DFT results

Task: estimate the HSE06 result for Ag replacing Zn next to a vacant O site (Ag_Zn–Va_O) in wurtzite ZnO [P63mc, no. 186] (in its lowest form at each charge) (remark: not checked against measurements).
Answer: lowest principal value of the elastic dipole tensor for q = +2, EF = E_VBM (positive = expansive) 11.1 eV, middle principal elastic dipole moment at charge +2, Fermi level at VBM (sign convention: positive expands the crystal) 16.2 eV and P_max(q = +2, EF = E_VBM), largest eigenvalue of the elastic dipole tensor (positive = expansion) 21.3 eV

Q: What does HSE06 give for Sc on Al's site next to Zr on Al's site in wurtzite AlN [P63mc] (in its lowest form at each charge) (remark: not checked against measurements)?
A: The minimum principal component of the elastic dipole tensor for q = 0 (positive = expansive) is 19.5 eV, the intermediate principal elastic dipole component, charge 0 (sign convention: positive = expansive) is 22.5 eV and the elastic dipole tensor, max. principal value (q = 0, > 0 for expansion) is 26.4 eV.

Task: estimate the DD-r2SCAN result for La on Hf's site next to S on O's site in monoclinic HfO2 [P21/c] (in its lowest form at each charge) (remark: not checked against measurements).
Answer: lowest principal value of the elastic dipole tensor for q = +1, EF = E_VBM (positive = expansive) 15.6 eV, middle principal elastic dipole moment at charge +1, Fermi level at VBM (sign convention: positive expands the crystal) 32.5 eV and P_max(q = +1, EF = E_VBM), largest eigenvalue of the elastic dipole tensor (positive = expansion) 39.0 eV

Q: What does DD-r2SCAN give for P replacing Si next to vanadium replacing Si in 4H-SiC (in its lowest form at each charge) (remark: not checked against measurements)?
A: The lowest principal value of the elastic dipole tensor for q = +1, EF = E_VBM (positive = expansive) is -4.3 eV, the middle principal elastic dipole moment at charge +1, Fermi level at VBM (sign convention: positive expands the crystal) is 2.7 eV and the P_max(q = +1, EF = E_VBM), largest eigenvalue of the elastic dipole tensor (positive = expansion) is 6.7 eV.

Q: What does r2SCAN give for Ni replacing Ga (Ni_Ga) in zinc-blende GaAs (in its lowest form at each charge)?
A: The lowest principal value of the elastic dipole tensor for q = -2, EF = E_VBM (positive = expansive) is -5.3 eV, the middle principal elastic dipole moment at charge -2, Fermi level at VBM (sign convention: positive expands the crystal) is -1.1 eV and the P_max(q = -2, EF = E_VBM), largest eigenvalue of the elastic dipole tensor (positive = expansion) is -1.1 eV.

Q: What does DD-r2SCAN give for Mg replacing In next to Se replacing P (Mg_In–Se_P) in zinc-blende InP (in its lowest form at each charge)?
A: The minimum principal component of the elastic dipole tensor for q = 0 (positive = expansive) is 1.2 eV, the intermediate principal elastic dipole component, charge 0 (sign convention: positive = expansive) is 1.8 eV and the elastic dipole tensor, max. principal value (q = 0, > 0 for expansion) is 1.8 eV.

Q: What does r2SCAN give for Ca replacing Sc next to a vacant Sc site (Ca_Sc–Va_Sc) in cubic Sc2O3 (in the lowest form on its migration path) (remark: the pair may not be bound; a rival form or path lies close; not checked against measurements)?
A: The lowest principal value of the elastic dipole tensor for q = -4, EF = E_VBM (positive = expansive) is 17.9 eV, the middle principal elastic dipole moment at charge -4, Fermi level at VBM (sign convention: positive expands the crystal) is 20.5 eV and the P_max(q = -4, EF = E_VBM), largest eigenvalue of the elastic dipole tensor (positive = expansion) is 28.8 eV.

Q: What does HSE06 give for Zn replacing Al next to Zr replacing Al (Zn_Al–Zr_Al) in corundum (Al2O3) (in its lowest form at each charge) (remark: the supercell may bias an open shell's anisotropy; not checked against measurements)?
A: The lowest principal value of the elastic dipole tensor for q = -1, EF = E_VBM (positive = expansive) is 20.9 eV, the middle principal elastic dipole moment at charge -1, Fermi level at VBM (sign convention: positive expands the crystal) is 31.4 eV and the P_max(q = -1, EF = E_VBM), largest eigenvalue of the elastic dipole tensor (positive = expansion) is 35.4 eV.